crystal & symmetry & system & method & remark & specific surface energy [J/m²] \\
\hline
Au$_{3}$Zn (R2) & - & (210) surface & r2SCAN & - & 0.9 \\
Mg$_{5}$O$_{4}$Te & No. 5 & (130) surface & r2SCAN & - & 0.3 \\
UCoGa5 & P4/mmm & (113) surface & r2SCAN & perhaps lowered by a distortion & 1.5 \\
Mg$_{23}$SnN$_{16}$ & No. 1 & (010) surface & r2SCAN & may be polar & 1.2 \\
MgNiIr$_{4}$Zn$_{2}$ & No. 25 & (010) surface & r2SCAN & - & 1.7 \\
Cu$_{3}$Hg$_{4}$Ga & No. 123 & (210) surface & r2SCAN & - & 0.4 \\
tetragonal Mo5Si3 & I4/mcm & (321) surface & r2SCAN & - & 2.6 \\
La$_{3}$O$_{4}$ & No. 164 & (01-16) surface & r2SCAN & - & 0.9 \\
LuCuThS$_{4}$ & No. 91 & (001) surface & r2SCAN & - & 0.6 \\
Ta8W7Au6 & I4/mmm & (001) surface & r2SCAN & - & 1.7 \\
LiTa3Ru4 & I4/mmm & (114) surface & r2SCAN & - & 2.7 \\
Ir$_{3}$Si$_{4}$ & No. 62 & (010) surface & r2SCAN & - & 1.7 \\